Calculated properties

crystal & system & functional & remark & result \\
\hline
4H-carborundum & P_C-Cᵢ complex, on the hexagonal site of C, net spin 0 μB at charge +1 and 1 μB at charge 0 & r2SCAN + one-dimensional multiphonon theory with HSE06 coupling & may be a broken-symmetry spin state; it has rearranged away from the named sites; the carrier moves to other atoms on the way, and a lower barrier may exist; such values missed their lab check badly, and real capture can be far faster & direct multiphonon capture cross-section at 300 K (hole capture at charge 0) 1.3e-18 cm² \\
freestanding graphene & one impact of a neutral 25 eV Cl atom, incident along the normal, on a line that passes 1.10 Å from C at the top and 1.11 Å from C at the top, slab at 0 K, depths below the host's highest atom, negative above it & r2SCAN molecular dynamics & one trajectory, not a mean & gain in potential energy (at 0.8 fs) -1.13 eV; gain in potential energy (at 6 fs) -1.02 eV; gain in potential energy (at 11.3 fs) 0.73 eV; gain in potential energy (at 17.7 fs) 7.80 eV; gain in potential energy (at 23.3 fs) 13.77 eV; gain in potential energy (at 26.9 fs) 14.39 eV \\
one O₂ molecule on isolated monolayer h-BN perforated by a ten-atom, two-ring pore with 8 edge atoms each passivated by one H & the relaxed defect's two sides differ, and one is called the upper & rev-vdW-DF2 on r2SCAN+rVV10 geometries & r2SCAN+rVV10 missed its lab check on the few such cases measured; the molecule can also react with the sheet; partly strain, at r2SCAN+rVV10's lattice constant & energy relative to the free gas (at the transition state for passing through) 0.037 eV; barrier to pass through the sheet from its physisorption well on the upper side 0.144 eV \\
pristine monoclinic HfO₂(001) & C atom (bonded to H and 2 O, and to O of the surface) of intact adsorbed HCOOH, coverage 0.95 per nm² & PBEsol ΔSCF on r2SCAN+rVV10 geometries & not checked against measurements; the surface is metastable, as it has a lower form; at best metastable, as a reacted form is lower; a bond of the surface opens & core-level C 1s binding-energy shift (relative to C bonded to H and 2 O in gaseous HCOOH) -0.52 eV \\